First-principles data

1. BaLaB2O6 (space group R-3): DFT-r2SCAN C_abs/V of a small sphere in water (400–700 nm) 2.0 μm²/μm³, C_abs/V of a small sphere in water (700–1350 nm) 9.7 μm²/μm³